DFT results

Ge2S3 [R-3], +1% uniaxial strain along [0001] by r2SCAN+rVV10 (remark: without LO-TO splitting) => highest phonon wavenumber at q = 0 (without LO–TO splitting) 315 cm⁻¹